DFT results

Calculations on a surface Mo atom (bonded to O and 10 Mo, and to N of the adsorbate; 1.1 Å below the adsorbate-free surface's top heavy atom) beside intact adsorbed imidazole on O-covered Mo(110) (0.50 ML, threefold sites, 2×1) (coverage 0.89 per nm²) with RPBE ΔSCF on r2SCAN+rVV10 geometries (remark: its lab check passed, but had no case like this; at best metastable, as a reacted form is lower) yield a Mo 3d5/2 core-level binding energy relative to E_F (calibrated against one experimental peak) of 228.08 eV and an E_B(Mo 3d5/2) − E_B(substrate Mo 3d5/2) of 0.18 eV.